{"formula": "trigonal NbTi2CN2", "sg": "#156", "xc": "DFT-PBE", "DOS within ~0.2 eV of EF [states/eV per atom]": 0.365}
{"formula": "A15 OsNb3", "sg": "#223", "xc": "DFT-PBE", "DOS within ~0.2 eV of EF [states/eV per atom]": 0.658}
{"formula": "half-Heusler InLiGe", "xc": "vdW-DF-cx", "DOS within ~0.2 eV of EF [states/eV per atom]": 0.035}
{"formula": "Li2AuSn", "sg": "F-43m", "case": "at 16 GPa", "xc": "DFT-PBEsol", "DOS within ~0.2 eV of EF [states/eV per atom]": 0.215, "⟨vF⟩ [10⁵ m/s]": 11.57, "G_VRH [GPa]": 35.64, "Young's modulus (Voigt–Reuss–Hill average) [GPa]": 98.49, "C11 [GPa]": 155.8, "C12 [GPa]": 130.6}
{"formula": "B11 ZrAg", "sg": "P4/nmm", "xc": "DFT-PBEsol", "DOS within ~0.2 eV of EF [states/eV per atom]": 0.560, "⟨vF⟩ [10⁵ m/s]": 4.957, "direction-averaged Drude plasma frequency [eV]": 4.591, "in-plane Drude plasma frequency [eV]": 4.696, "unscreened plasma frequency along c [eV]": 4.373, "direction-averaged ρλ [10⁻¹⁶ Ω m²]": 12.75}
{"formula": "tetragonal Ni2CaP2", "sg": "#139", "case": "in the LaNi2P2 lattice", "xc": "DFT (LDA)", "DOS within ~0.2 eV of EF [states/eV per atom]": 0.455}
{"formula": "cubic tantalum(II) oxide", "sg": "#221", "xc": "SCAN", "DOS within ~0.2 eV of EF [states/eV per atom]": 0.261}
{"formula": "hexagonal GaAlBa", "sg": "#187", "xc": "DFT-r2SCAN", "DOS within ~0.2 eV of EF [states/eV per atom]": 0.580, "⟨vF⟩ [10⁵ m/s]": 3.344, "G_VRH [GPa]": 28.19, "Young's modulus (Voigt–Reuss–Hill average) [GPa]": 68.47, "C11 [GPa]": 86.25, "C12 [GPa]": 28.20}